Simulation summary

Crystal	Symmetry	Case	Method	Result	observed
KBeAs	P-6m2	-	r²SCAN	atomic volume 22.7 Å³ per atom	-
BaSrIr2Ge6	Amm2	-	r²SCAN	lowest zone-center optical phonon frequency (negative if imaginary) 79.45 1/cm	-
tetragonal ZnSnP$_{2}$	P-4m2, No. 115	-1% biaxial strain in the (001) plane	PBEsol	calculated minimum direct band gap 0.585 eV	unstrained ZnSnP2 (chalcopyrite, I-42d): band gap = 1.66 eV (at Γ)
hexagonal LiSrSb	P6$_{3}$/mmc, No. 194	-	DD-RSH-CAM	photon energy at which the absorption coefficient reaches 10 μm⁻¹ 2.439 eV; reflectance (589 nm) 31.79 %; RI at 589 nm 3.566; k (589 nm) 0.252; RI at 193 nm 1.151; k (193 nm) 1.941	-
monoclinic ordered CdS$_{0.75}$Te$_{0.25}$	Cm, No. 8	-	HSE06	E$_{form}$ -0.70 eV/atom	-
tetragonal Ga$_{3}$B$_{4}$P$_{7}$	I-4m2, No. 119	-	AM05	hole eff. mass (directional harmonic avg.) 0.247 mₑ	-
rhombohedral ordered Cs$_{0.5}$K$_{1.5}$Pb$_{2}$O$_{3}$	R3, No. 146	-	MACE-MPA-0 (machine-learned potential)	E$_{form}$ -1.37 eV/atom	-
rhombohedral Zn$_{3}$In$_{2}$O$_{6}$	R3m, No. 160	-	r²SCAN	D$_{calc}$ 6.191 g/cm^3; mean nearest-neighbour (NN) spacing 1.998 Å; a-axis lattice constant 3.409 Å; unit-cell edge length c 41.71 Å; average first-shell bond length around the In site 2.146 Å	-